First-principles data

- MeCp adsorbed on Sc/Si-terminated ScSi(010) (axes c < a < b): rev-vdW-DF2 shortest bond from adsorbate C to surface Sc 2.53 Å, longest C-C bond length within the adsorbate 1.50 Å